| formula | space group | method | result |
|---|---|---|---|
| MgZnTeS | R3m | HSE06 | theoretical minimum direct energy gap 2.42 eV; theoretical band-gap energy (incl. SOC) 2.12 eV |
| Cu2GaBS4 | I-4 | r2SCAN | modulus of rigidity (G) 50 GPa; Young's modulus of elasticity 129 GPa |